formula & space group & system & method & result & expt. \\
\hline
AuSbTe & C2/c, No. 15 & temperature: 600, bands: hse06, carriers: electrons, doping: 19 & strained cells' stresses (r2SCAN+rVV10) & longitudinal modulus C_L as entered in AMSET 72 GPa & - \\
rutile HfO2 & P42/mnm & - & r2SCAN, quasi-harmonic to first order & α_V/3 at 300 K (r2SCAN) 2.8 ppm/°C; mean linear CTE (300–1000 K, r2SCAN) 3.8 ppm/°C; Grüneisen γ (300 K, r²SCAN) 0.72; thermal pressure coefficient αK_T at 300 K calculated with r²SCAN 1.84 MPa/K & HfO2 (monoclinic, P21/c): linear thermal expansion coefficient 6.1 10⁻⁶/K \\
PtTeSe & R3m & - & r2SCAN+rVV10 & formation energy -0.39 eV/atom & - \\
Ti2Be3Si & P63/mmc & - & DFT-r2SCAN & compression modulus 145 GPa & - \\
NaGaTe2 (sodium gallium telluride) & Pna21, No. 33 & - & DFT-r2SCAN & G-modulus 8 GPa; tensile modulus 20 GPa & - \\
Ba3LaO4 (barium lanthanum oxide) & C2/m, No. 12 & - & DFT-r2SCAN & ρ 6.40 g/cm³; E_compound − E_competing phases 25 meV/atom; cohesive energy of the solid 5.54 eV/atom; DOS at the Fermi level 0.23 per eV per atom & - \\
ScGeS3 & P-31m, No. 162 & - & r2SCAN+rVV10, without spin-orbit coupling, over all directions & electron effective mass m* 1.15 m0 & - \\
CsBa3Ca12Nb16O48 & Fm-3, No. 202 & - & DFT-r2SCAN & average volume per atom 12.7 Å3/atom & - \\
SiO2 & P6122, No. 178 & - & DFT-r2SCAN & magnetic moment per atom 0.00 Bohr magnetons per atom & - \\
Sn3GeO8 (001) & Immm, No. 71 & - & DFT-r2SCAN & surface energy γ 1.21 J/m² & - \\
Ti2NbC2 (titanium niobium carbide) & C2/c, No. 15 & - & DFT-r2SCAN & G-modulus 129 GPa; tensile modulus 317 GPa & - \\
intermetallic SrMg3Zn2 & P6/mmm, No. 191 & - & DFT-r2SCAN & intermediate principal plasma energy normalized to the largest 0.79; α_sol (flat surface) 24 %; luminous transmittance in daylight (10 nm film) 33 %; negative of the ratio of the real to the imaginary part of the permittivity at 350 nm 1.54; optical reflectivity at a wavelength of 350 nm 71 %; polarization contrast in reflectance at 350 nm 6 points & - \\
δ-WO3 & - & - & r2SCAN+U & compression modulus 44 GPa & WO3 (P21/c): bulk modulus 27 GPa \\
ZrTe2 & R-3m & - & r2SCAN+D4 & b* color value (+ yellow, − blue) 13; smallest principal value of ħω_p 0.64 eV; intermediate principal plasma energy normalized to the largest 1; α_sol (flat surface) 59 %; negative of the ratio of the real to the imaginary part of the permittivity at 633 nm 0.17; optical reflectivity at a wavelength of 633 nm 48 % & - \\
La4Ag3AuTe8 & P1 & - & DFT-r2SCAN & formation energy -1.22 eV/atom & - \\
Gd2W3O12 & Ia-3d & - & r2SCAN, with HSE06's ε∞ & static dielectric constant 7.7 & - \\
Na4Li2O (sodium lithium oxide) & P-3m1, No. 164 & - & DFT-r2SCAN & G-modulus 7 GPa; tensile modulus 18 GPa & - \\
HgV2O6 (mercury vanadium oxide) & Cmce, No. 64 & - & r2SCAN+D4 & formation energy -2.07 eV/atom & - \\
LiNbO2 (lithium niobium oxide) & P63/mmc, No. 194 & gap: G0W0, wavelength: 1550, thickness: 500 & r2SCAN with independent particles and G0W0's gap, at long wavelengths & n(0) (IPA) 2.78; long-wavelength birefringence in the independent-particle approximation 0.947 & - \\
Rb4Cu6O5 (rubidium copper oxide) & P-62c, No. 190 & - & r2SCAN+U & ρ 4.69 g/cm³; E_compound − E_competing phases 23 meV/atom & - \\
intermetallic TmMg7Pd8Sn8 & F-43m, No. 216 & - & DFT-r2SCAN & width of the transparency window above the lowest plasmon 0.00 eV; spectral bandwidth of optical hyperbolicity 0.00 eV; CIELAB chroma C*_ab 58; lightness L* 88; CIE a* -5; b* color value (+ yellow, − blue) 58 & - \\
Mg2ScS3 (magnesium scandium sulfide) & P63/mmc, No. 194 & - & r2SCAN+rVV10 & width of the transparency window above the lowest plasmon 0.00 eV; spectral bandwidth of optical hyperbolicity 0.13 eV; CIELAB chroma C*_ab 5; lightness L* 47; CIE a* -3; b* color value (+ yellow, − blue) 4 & - \\
PrNdW2N6 (praseodymium neodymium tungsten nitride) & R3, No. 146 & (02-21) surface plane & DFT-r2SCAN & surface energy γ 1.53 J/m² & - \\
Y2WN4 (yttrium tungsten nitride) & Pnma, No. 62 & (010) surface plane & DFT-r2SCAN & surface energy γ 1.32 J/m² & - \\
Na6LaSb3 (sodium lanthanum antimonide) & Immm, No. 71 & (001) surface plane & DFT-r2SCAN & surface energy γ 0.41 J/m² & - \\
Rb2GeCl6 (111) & Fm-3m, No. 225 & - & r2SCAN+rVV10 & VBM depth below vacuum 6.89 eV & - \\
VW2O6 (vanadium tungsten oxide) & P42/mnm, No. 136 & - & DFT-r2SCAN & formation energy -2.31 eV/atom & - \\
Li2BiSbS4 & R-3m, No. 166 & - & r2SCAN+rVV10 & average volume per atom 20.7 Å3/atom & - \\
scheelite HfGeO4 & - & - & r2SCAN+rVV10 & formation energy -2.90 eV/atom & - \\
HfZrN2 (hafnium zirconium nitride) & I41/amd, No. 141 & - & DFT-r2SCAN & compression modulus 273 GPa & - \\
AgMgBe2AlTe5 & P1, No. 1 & - & r2SCAN+rVV10 & E_compound − E_competing phases 33 meV/atom & - \\
BaMoO4 (barium molybdenum oxide) & P21/c, No. 14 & - & r2SCAN+U & formation energy -2.60 eV/atom & BaMoO4 (I41/a): formation enthalpy -373.8 kcal/mol (298 K) \\